Relaxed structures from a DFT study of an ordered monolayer of the phosphonic acid C12H24F3O3P (R-PO(OH)2 → RPO3H* + ½ H2, R = 12,12,12-trifluorododecyl) on bare Ag(111)

They can include metastable forms, forms that only their symmetry keeps from distorting, and reference structures, such as a clean host or a free molecule. Many lattices were held, and may come from another functional. Learned potentials proposed many of the starting structures, and made any amorphous part.

A slab (16 Ag, 12 C, 3 F, 23 H, 3 O and 1 P atoms), relaxed in rev-vdW-DF2 with the first 8 atoms held:
58
Lattice="-5.7651 0 0 0 -4.9927 0 0 0 42" pbc="T T F"
Ag -2.882 -3.328 1
Ag 0 -3.328 1
Ag -4.324 -0.832 1
Ag -1.441 -0.832 1
Ag -4.324 -4.161 3.354
Ag -1.441 -4.161 3.354
Ag -2.883 -1.664 3.354
Ag 0 -1.664 3.354
Ag -2.878 -4.971 5.726
Ag -0.002 -4.963 5.719
Ag -4.319 -2.478 5.733
Ag -1.448 -2.486 5.721
Ag -1.472 -0.771 8.004
Ag -2.924 -3.315 8.113
Ag -0.001 -3.321 8.069
Ag -4.325 -0.803 8.054
O -0.634 -1.809 9.892
O -2.466 -3.546 10.473
P -1.678 -2.306 10.915
H -2.494 -0.18 10.959
O -2.715 -1.132 11.224
H -5.225 -0.976 12.147
H -0.078 -3.486 12.173
C -0.776 -2.67 12.437
C -5.762 -1.464 12.98
H -1.485 -3.073 13.184
H -0.705 -0.724 13.395
H -4.049 -2.612 13.606
H -3.43 -0.182 13.736
C -4.741 -1.867 14.045
C -3.935 -0.686 14.584
H -5.256 -2.38 14.883
H -4.621 -4.93 15.025
H -2.221 -1.861 15.19
H -1.536 -4.434 15.326
C -2.897 -1.1 15.627
C -2.061 -4.931 16.166
H -3.408 -1.603 16.473
H -2.733 -4.163 16.598
H -0.375 -1.145 16.787
H -5.398 -3.742 16.946
C -1.041 -0.373 17.219
C -0.196 -4.217 17.774
H -1.572 -0.871 18.053
H -0.859 -3.431 18.18
H -4.311 -0.455 18.442
H -3.584 -3.028 18.631
C -4.983 -4.671 18.858
C -4.141 -3.534 19.441
H -5.544 -0.168 19.677
H -4.803 -2.777 19.898
H -2.438 -4.764 20.03
F -1.662 -2.197 20.282
C -3.157 -4.064 20.486
C -2.354 -2.996 21.175
H -3.686 -4.619 21.278
F -3.131 -2.148 21.916
F -1.418 -3.52 22.019
